## gaseous SbF5, name: antimony pentafluoride
r2SCAN-D4//ωB97X-D3(BJ) results
remark: not checked against measurements
vertical ionisation energy (VIE): 14.06 eV
adiabatic ionization energy: 13.84 eV
electron affinity at the fixed neutral geometry: 1.67 eV
adiabatic EA: 3.28 eV
anion vertical detachment energy: 4.50 eV

## hexafluorobutadiene adsorbed on AlN(0001), with NH2 on three in four of the top Al atoms and NH3 on the rest, coverage 1.00 per nm², intact
r2SCAN+rVV10 results
remark: not checked against measurements; the slab has an unscreened polarization field; at best metastable, as a reacted form is lower in r2SCAN+rVV10
adsorption energy, defined as E(adsorbate/surface) − E(surface) − E(free adsorbate): -0.52 eV

## adsorbate-free Si(100) with buckled Si-Si dimers in a p(2×2) arrangement, C atom (in CH3; bonded to 3 H, and to Si of the surface) of reacted SiMe3(OMe) (split into C3H9OSi (on Si) and CH3 (on Si)), coverage 0.85 per nm²
r2SCAN ΔSCF on r2SCAN+rVV10 geometries results
remark: not checked against measurements; other products may be lower
core-level C 1s binding-energy shift (relative to C bonded to 3 H and O in gaseous SiMe3(OMe)): -3.27 eV
initial-state part of the C 1s shift (relative to C bonded to 3 H and O in gaseous SiMe3(OMe)): -0.85 eV
final-state (screening) part of the C 1s shift (relative to C bonded to 3 H and O in gaseous SiMe3(OMe)): -2.42 eV

## wurtzite ZnO with gallium substituted on 8.33% of cation sites and a compensating cation-vacancy concentration of 4.17% of cation sites, stress-free, one quasi-random Zn42Ga4O48 cell
DFT (PBEsol) results
remark: not checked against measurements
a-axis lattice parameter: 3.230 Å
c: 5.193 Å

## α-cristobalite SiO2(101) with 4.9 single silanols per nm², surface O atom (bonded to Si, and to Hf of the adsorbate; 0.3 Å below the adsorbate-free surface's top heavy atom) beside the adsorbed product of the step O-Hf(C5H5)(NMe2)2* + NH3 → O-Hf(NH2)(NMe2)2* + CpH (earlier: HfCp(NMe2)3 binds at O-H and loses NMe2 as HNMe2), coverage 0.61 per nm²
r2SCAN ΔSCF on r2SCAN+rVV10 geometries results
remark: its lab check passed, but had no case like this; the product may have lower forms
EB(O 1s) (adsorbate-free surface E_vac = 0, calibrated to one experimental line): 536.44 eV
O 1s binding energy shift relative to the substrate peak: -1.53 eV
initial-state contribution to the O 1s core-level shift relative to the substrate peak: -0.92 eV
final-state relaxation term in BE(O 1s) − BE(substrate O 1s): -0.61 eV

## the aqueous equilibrium [MoO2(C4H5O6)(OH)(H2O)] ⇌ [MoO2(C4H4O6)(OH)(H2O)]⁻ + H⁺, ligand, in any protonation state: L-tartrate
ωB97M-V/SMD//B3LYP-D4 with no outer waters and a literature proton hydration energy results
remark: this method missed its lab check; the method's mean absolute error on like measurements is 4.1 log units
acid dissociation constant (pKa) at 25 °C: -3.0
standard reaction free energy ΔG° at 25 °C: -17.2 kJ mol⁻¹

## isolated neutral He–Se diatomic system, lowest electronic state found, classical scattering by the repulsive part of the potential, by centre-of-mass energy
scalar-relativistic MP2 results
remark: not checked against measurements
transport cross section at 100 eV: 1.36 Å²
transport cross section at 300 eV: 0.676 Å²
transport cross section at 1000 eV: 0.253 Å²
transport cross section at 3000 eV: 0.0912 Å²

## the reaction SiO* → O* + Si* on Si-terminated hexagonal MoSi2(10-11)
harmonic transition-state theory on RPBE//rev-vdW-DF2 results
log10 of the forward rate constant in s⁻¹ at 200 °C: 8.3
log10 of the forward rate constant in s⁻¹ at 300 °C: 9.0
log10 of the forward rate constant in s⁻¹ at 400 °C: 9.6
log10 kb (s⁻¹ per site, unit coverages) at 300 °C: 5.3
log10 of the reactive sticking coefficient at 300 °C: 0.0

## Ir (Fm-3m), Sc on Ir's site
RPBE + defect scattering theory results
remark: spin-orbit coupling would change it
dρ_0/dc (c → 0): 3.31 μΩ cm per at.%

## scission of the Si–Si bond in the Si native oxide model cluster SiH(OSiH3)2-SiH3 by aqueous HF2⁻, 3 further explicit waters, etchant at 1 mol/L, associative path
r2SCAN-D4/SMD//B3LYP-D4 results
remark: this method missed its lab check
Gibbs free energy of association of the separated reactants into the reactant complex at 25 °C: 32.8 kJ mol⁻¹
G(first intermediate, adduct) − G(separated reactants) at 25 °C: 30.0 kJ mol⁻¹
second-intermediate free energy referenced to the free reactants (bond broken, entering group bonded to the centre, 25 °C): 40.2 kJ mol⁻¹
G_rel of the 3rd TS (2 H transfers, T = 25 °C, separated reactants as reference): 44.5 kJ mol⁻¹
ΔGPC relative to isolated reactants (T = 25 °C): -115.8 kJ mol⁻¹

## polar orthorhombic (Pca21) ZrO2 with Gd on 12.5% of the cation sites and Ta on 12.5% of the cation sites, stress-free, one quasi-random Zr24Gd4Ta4O64 cell, uniform polarization reversal through the tetragonal structure
HSE06 on r2SCAN+rVV10 geometries results
remark: not checked against measurements
ferroelectric switching energy barrier: 23.1 meV per formula unit

## cobalt disilicide (Fm-3m, no. 225), unsupported (110) film with a thickness of 0.75 nm, made, 4 atomic layers, with 5 O atoms/nm² adsorbed in an ordered layer on the top face
r2SCAN meta-GGA results
density of states at the Fermi energy per conductor atom: 0.512 states/(eV atom)

## cation–anion co-doped tetragonal ZrO2 (P42/nmc) with Gd on 12.5% of cation sites and F on 6.25% of anion sites, stress-free, one quasi-random Zr28Gd4O60F4 cell
DFT-LDA results
remark: not checked against measurements
one third of the trace of the optical dielectric tensor: 5.30

## gas-phase dissociation SnF4(NMe3) → SnF4 + NMe3
B2GP-PLYP-D3(BJ)//ωB97X-D3(BJ) results
remark: not checked against measurements
0 K bond dissociation energy: 1.54 eV

## gaseous Ru(O)H2⁺, rearranged, cation of: dihydridooxoruthenium
ωB97M-V//ωB97X-D3(BJ) results
ground state multiplicity M: 4

## ZrO2(-111) (monoclinic, fluorinated surface, 18.0 F/nm²), ligand transfer F* + Ga(NMe2)3 → NMe2* + GaF(NMe2)2, which hands NMe2 to a top Zr atom (originally bonded to 5 F and 3 O), 1.33 nm² cell
r2SCAN+rVV10 results
remark: the starting site has a lower form; the surface is metastable, as it has a lower form
N-Zr separation at the saddle point (bond formed in the reaction): 2.05 Å
Ga-F separation at the saddle point (bond formed in the reaction): 1.89 Å
gallium-nitrogen distance in the transition-state geometry, for the bond that breaks: 2.83 Å
fluorine-zirconium distance in the transition-state geometry, for the bond that breaks: 2.11 Å
lower bound on the magnitude of the transition-state imaginary frequency: 67 cm⁻¹